Computed values

| compound | system | theory | remark | formation energy in charge state -2 [eV] |
|---|---|---|---|---|
| interstitial molecular O2 in low-density amorphous InGaZnO4 (ρ = 5.24 g/cm³) | at a void-edge site hosting molecular O2 (S = 1) at q = 0, neither O coordinated to a metal, EF = EC, O2 gas reference | DFT (r2SCAN) | a learned potential made the glass; not checked against measurements, and a related check on crystals missed; without dispersion; one site in one model; in a larger cell the conduction band may take its electrons; includes a lasting rearrangement of the glass | -0.19 |